Simulation summary

According to HSE06 on r2SCAN geometries, an O atom (bonded to 4 In at 2.16 to 2.21 Å) in amorphous In-Ga-Zn-O (In:Ga:Zn = 2:1:2) (melt-quench model no. 6, without defects) (remark: such values missed their lab check; a learned potential made the glass) has a quadrupole coupling C_Q of ¹⁷O of 2.15 MHz. According to GGA-PBEsol, the band of the Si-O stretch of O bonded to Mo and Si (mixed with the Mo-O stretch of O bonded to Mo and Si; one mode per cell) at the reacting site before the step O-MoOCl3* + H2S → O-MoOCl2(SH)* + HCl (earlier: MoOCl4 binds at O-H and loses Cl as HCl) on α-cristobalite SiO2(101) surface with 4.9 single silanol groups per nm² (cell covering 1.6 square nanometres) (remark: such values missed their lab check in r2SCAN+rVV10) has a harmonic wavenumber of 945 cm-1. At the HSE06 on r2SCAN+rVV10 geometries level, La-doped polar orthorhombic HfO2 (Pca2₁) with La on 6.25% of cation sites and charge-compensating vacancies on 1.56% of O sites (on a (001) polar-phase template at +3% epitaxial strain, in its own energetically favored orientation, one Hf30La2O63 quasirandom configuration) (remark: not checked against measurements) shows an energy relative to the polar Pca21 film of -22.4 meV per formula unit. At the r2SCAN+rVV10 level, a single Al adatom on monolayer 1T-PtSe2 (remark: may depend on the cell and k-mesh) shows a distance to the nearest Se atom (at its lowest site) of 2.66 Å, a height above the clean surface's outermost atom (at its lowest site) of 1.64 Å, a Bader charge (at its lowest site) of 0.99 e and a magnitude of its Hirshfeld spin moment (at its lowest site) of 0.00 μB. According to r2SCAN on HSE06 geometries, Mn_Zr in monoclinic ZrO2 in P2_1/c, No. 14 (charge -1, spin 2, about C1 symmetry, nucleus: O with 1 Mn at 1.93 Å and 2 Zr at 2.06 Å, 1.93 Å from the atom with the most spin) has a quadrupole coupling eQVzz/h of ¹⁷O of -2.79 MHz and a net spin on the atom (in its Voronoi cell) of -0.006 electrons. According to r2SCAN+rVV10, the reaction O-Si(OEt)3* + H2O → O-Si(OH)(OEt)2* + EtOH (co-reactant's ligand exchange; following O-H* + Si(OEt)4 → O-Si(OEt)3* + EtOH; the grafted Si is bonded to two O of the surface) on m-HfO2(-111) surface with mixed hydroxylation, 2.3 bridging and 2.3 terminal OH per nm² (cell cross-section 1.31 nm² parallel to the surface) (remark: not checked against measurements) has an adsorption energy before reaction (negative if bound) of -1.39 eV and a reaction energy (from the separated reactants to the separated products, at the best site found) of 0.08 eV. According to r²SCAN, F on O's site next to interstitial H in wurtzite ZnO in P63mc (net spin 1 μB at charge +1 and 0 μB at charge 0) (remark: one charge is never the lowest (negative U); the pair isn't bound at some charges; one vibration describes it poorly; such values missed their lab check) has an effective phonon energy (charge +1, along the +1/0 configuration coordinate) of 22 meV, a Huang Rhys factor (charge 0, from the geometry of charge +1) of 34 and an effective phonon energy (charge 0, along the +1/0 configuration coordinate) of 18 meV. According to r2SCAN with half a core hole, an O atom (neighbours Zn at 1.89 Å (which has 4 O), Ga at 2.06 Å (5 O), In at 2.12 Å (6 O), In at 2.14 Å (6 O)) in amorphous In-Ga-Zn oxide (In:Ga:Zn = 2:3:1) (defect-free, quenched sample 1, rearranged to a lower form, 1 eV broadening, energy scale calibrated to ZnO's measured peak) (remark: such values missed their lab check; a learned potential made the glass) has an onset of the O K-edge absorption (where the cross-section reaches 0.25 Mb) of 532.21 eV, a centroid of the O K-edge absorption (over 528 to 548 eV) of 539.27 eV, a peak energy of the O K-edge absorption (1st of 2 peaks) of 534.6 eV and a peak energy of the O K-edge absorption (2nd of 2 peaks) of 539.4 eV. According to BEEF-vdW on rescaled rev-vdW-DF2 geometries, Ni/Si-terminated NiSi(010) with one Si atom 3.3 Å below the surface replaced by Rh (b < a < c setting) (remark: the same calculation in rev-vdW-DF2 missed its lab check on pure metals) has a substitution energy (Rh taken from solid Rh, Si returned to solid Si) of 0.79 eV and a segregation energy (from the like site 5.0 Å deep, negative if this site is favored) of -0.93 eV. According to G0W0@ωB97X-D3(BJ)//ωB97X-D3(BJ), gaseous Rh(O)H (name: hydridooxorhodium) (remark: not checked against measurements) has a binding energy of occupied level 7 (counted from the highest, with levels of like energy grouped) of 12.7 eV, a binding energy of occupied level 8 (counted from the highest, with levels of like energy grouped) of 12.9 eV, a binding energy of occupied level 9 (counted from the highest, with levels of like energy grouped) of 13.9 eV, a binding energy of occupied level 10 (counted from the highest, with levels of like energy grouped) of 14.4 eV, a binding energy of occupied level 11 (counted from the highest, with levels of like energy grouped) of 14.4 eV and a binding energy of occupied level 12 (counted from the highest, with levels of like energy grouped) of 14.8 eV. According to optB88-vdW//rev-vdW-DF2, the reaction Ir(EtCp)(chd)* → Ir(chd)* + (EtCp)* on Ir(211) precovered with 7.7 NH per nm² (1.82 nm² cell, chd: 1,3-cyclohexadiene) (remark: the same calculation in rev-vdW-DF2 missed its lab check on clean surfaces' barriers) has an energy of the transition state relative to the gas-phase reactant of -1.41 eV. According to r2SCAN+rVV10, the reaction NH3(g) → NH2* + H* (dissociative adsorption; NH2 goes to the Ge atom and H to the Sn atom) at neighbouring atoms of two dimers in one row (bare Ge and bare Sn) on clean Ge(001)-2×1 (2.56 nm² cell) has a zero-point correction to the activation barrier (from the adsorbed state) of -0.21 eV, a zero-point correction to the transition-state energy (relative to the separated reactants) of -0.09 eV, a zero-point correction to the adsorption energy before reaction of 0.13 eV and a zero-point correction to the reaction energy (from the separated reactants to the product) of -0.06 eV. According to harmonic transition-state theory on optB88-vdW//rev-vdW-DF2, the reaction Cu(Me-amd)* → Cu* + Me-amd* on Al-terminated θ-CuAl2(001) precovered with 2.7 CH3CH(CH2)CH3 per nm² (1.46 nm² cell, Me-amd: N,N'-dimethylacetamidinate) (remark: the same calculation in rev-vdW-DF2 missed its lab check on clean surfaces' barriers; the saddle has no imaginary mode on a rigid slab; the surface itself rearranges; the search may have missed a lower arrangement of the layer; may be too fast, as any rise to the separated fragments isn't counted) has a log10 of the reaction probability per collision from the gas (300 °C, if the layer doesn't block it) of 0.0. At the r2SCAN with half a core hole level, an O atom (neighbours Ga at 1.85 Å (which has 4 O), Zn at 2.04 Å (4 O), In at 2.11 Å (5 O), Zn at 2.26 Å (4 O); 3.52 Å from the defect) at an O vacancy (charge +2; the missing O was bonded to 1 In, 1 Ga and 1 Zn; nearest metals Ga at 1.8 Å, Zn at 2.1 Å, In at 2.4 Å, Zn at 3.3 Å and In at 3.4 Å) in amorphous In-Ga-Zn-O (In:Ga:Zn = 5:1:3) (remark: such values missed their lab check; a learned potential made the glass) shows a shift of the onset of the O K-edge absorption (relative to the same atom without the defect) of 0.54 eV and a shift of the centroid of the O K-edge absorption (relative to the same atom without the defect) of -0.23 eV. At the BEEF-vdW on rev-vdW-DF2 geometries level, an ordered monolayer of the alcohol C18H38O (R-OH → RO* + ½ H2, R = octadecyl) on bare RuAl(110) surface (molecular coverage 3.19 nm⁻², 2 per periodic cell) (remark: this kind of calculation missed its lab check; r2SCAN+rVV10's magnetism here may be an artefact; such changes were mostly too negative) shows a change in work function on coating of -1.50 eV. According to HSE06-D3(BJ)//r2SCAN+rVV10, the etch step (*Ge)2(*GeH)Ge(OH) + H2O(g) + NH3(g) → (*Ge)(*GeH)Ge(OH)2 + *GeH + NH3(g) (H2O breaking the Ge-Ge back bond, with NH3 as the proton's relay) on (2×1)-reconstructed Ge(100) surface with each dimer atom capped by a single H (computational cell spanning 1.28 nm² in the surface plane) (remark: r2SCAN+rVV10 missed its lab check on barriers; a barrierless path may exist) has an activation barrier (from the adsorbed state) of 1.97 eV, a transition-state energy (relative to the separated reactants) of 0.94 eV and a reverse barrier (from the adsorbed products) of 0.79 eV.